When the (11-20) facet of Hg2MgS3 (No. 156) (6.2 Å film) is calculated with LAK, the electron affinity is 4.19 eV.

When Ti2NbTa2C5 (Cm) is calculated with GGA-PBE, the a is 10.38 Å, the unit-cell edge length b is 3.131 Å and the length of lattice vector c is 7.666 Å.